Relaxed structures from a DFT study of Re on Hf's site in HfO2 (P21/c)

They can include metastable forms, forms that only their symmetry keeps from distorting, and reference structures, such as a clean host or a free molecule. Many lattices were held, and may come from another functional. Learned potentials proposed many of the starting structures, and made any amorphous part.

A supercell with the defect (47 Hf, 96 O and 1 Re atoms, charge +3), relaxed in r2SCAN:
144
Lattice="-4.2489 10.3633 -5.2169 4.2489 10.3633 5.2169 11.0918 -5.1816 -5.2374" pbc="T T T"
Hf 7.667 5.428 -8.962
O 6.171 6.514 -7.966
O 6.685 3.858 -7.744
O 6.651 9.028 -7.73
O 8.496 0.901 -7.074
O 8.506 6.025 -7.108
O 3.381 6.056 -7.049
O 8.502 11.231 -7.047
Hf 5.088 10.158 -6.754
Hf 5.092 4.954 -6.75
Hf 7.302 2.384 -6.315
Hf 2.221 7.531 -6.342
Hf 7.31 7.549 -6.329
O 9.032 3.482 -6.065
O 9.001 -1.706 -6.035
O 3.904 3.47 -6.033
O 9.024 8.632 -6.045
O 3.868 8.688 -6.013
O -1.126 8.585 -5.939
O 10.866 1.251 -5.415
O 5.73 6.44 -5.355
O 5.748 11.626 -5.352
O 10.836 -3.929 -5.341
O 5.733 1.262 -5.334
O 10.847 6.433 -5.33
O 0.554 6.522 -5.323
O 0.654 11.57 -5.327
O 10.985 11.62 -5.314
O 6.225 3.921 -5.124
O 6.221 9.096 -5.128
O 0.992 9.015 -4.969
O 8.069 1.702 -4.453
O 2.933 6.886 -4.458
O 8.06 6.866 -4.464
O -2.152 12.017 -4.445
O 2.946 12.093 -4.413
O 8.081 12.061 -4.445
Hf 9.768 2.809 -4.157
Hf 9.748 -2.366 -4.134
Hf 4.654 2.805 -4.15
Re -0.464 8.023 -4.125
Hf 4.658 7.99 -4.146
Hf 9.744 7.983 -4.141
Hf -0.465 13.163 -4.135
Hf 4.672 13.18 -4.145
Hf 9.769 13.168 -4.144
Hf 6.875 0.222 -3.706
Hf 11.989 0.204 -3.718
Hf 1.784 5.388 -3.736
Hf 6.863 5.393 -3.709
Hf 11.994 5.407 -3.693
Hf 11.944 10.525 -3.667
Hf 1.796 10.625 -3.663
Hf 6.874 10.577 -3.718
Hf 6.873 15.748 -3.724
O -1.555 9.368 -3.506
O 8.576 -0.878 -3.417
O 3.462 4.317 -3.434
O 8.582 4.291 -3.43
O 3.445 9.466 -3.4
O 8.585 9.478 -3.412
O 3.469 14.676 -3.413
O 8.607 14.67 -3.434
O 0.114 6.686 -2.89
O 10.433 1.332 -2.763
O 5.284 1.329 -2.726
O 5.28 6.51 -2.736
O 10.416 6.533 -2.725
O 0.174 11.683 -2.713
O 5.297 11.691 -2.739
O 10.412 11.703 -2.729
O 5.309 16.872 -2.727
O 5.777 -1.32 -2.452
O 5.766 3.848 -2.505
O 0.653 3.904 -2.506
O 10.912 3.853 -2.523
O 0.604 9.006 -2.536
O 5.784 9.028 -2.515
O 10.922 9.06 -2.509
O 0.676 14.209 -2.495
O 5.792 14.212 -2.521
O 2.492 0.856 -1.806
O 7.625 0.9 -1.83
O 2.42 6.048 -1.837
O 7.618 6.066 -1.836
O 12.73 6.055 -1.807
O 2.487 11.228 -1.794
O 7.612 11.244 -1.824
O 2.499 16.437 -1.793
Hf 4.219 -0.162 -1.568
Hf 4.208 15.337 -1.55
Hf -0.936 4.933 -1.503
Hf 4.204 4.971 -1.534
Hf 9.332 4.963 -1.544
Hf -0.874 10.191 -1.459
Hf 4.243 10.154 -1.528
Hf 9.313 10.155 -1.517
Hf -0.89 15.318 -1.52
Hf 1.313 2.389 -1.094
Hf 6.448 2.388 -1.094
Hf 11.567 2.374 -1.116
Hf 11.525 7.547 -1.087
Hf 6.436 7.552 -1.102
Hf 6.439 12.744 -1.111
Hf 1.325 12.758 -1.072
Hf 1.302 17.933 -1.141
Hf 1.357 7.58 -1.046
O 13.315 3.443 -0.829
O 3.031 3.459 -0.812
O 8.149 3.481 -0.803
O 3.04 8.66 -0.798
O 8.143 8.653 -0.797
O 3.039 13.834 -0.814
O 4.849 6.438 -0.124
O 9.969 6.431 -0.119
O 4.862 11.644 -0.123
O 0.237 3.904 0.117
O 5.34 3.917 0.105
O 10.49 3.919 0.085
O 0.262 9.118 0.107
O 5.353 9.119 0.1
O 10.458 9.101 0.118
O 0.229 14.275 0.125
O 5.355 14.33 0.079
O 0.305 19.457 0.113
O 2.074 6.905 0.805
O 7.17 6.893 0.794
O 12.293 6.899 0.785
O 2.066 12.113 0.822
O 7.182 12.083 0.793
O 2.27 17.348 0.845
Hf 3.799 7.995 1.083
Hf 8.888 7.979 1.085
Hf 3.792 13.183 1.069
Hf 5.998 5.387 1.508
Hf 5.998 10.593 1.501
O 2.608 4.286 1.81
O 2.629 9.509 1.802
O 7.693 9.464 1.832
O 2.617 14.724 1.779
O 4.433 6.521 2.501
O 4.446 11.723 2.495
O 4.943 9.029 2.717
Hf 3.351 10.155 3.688
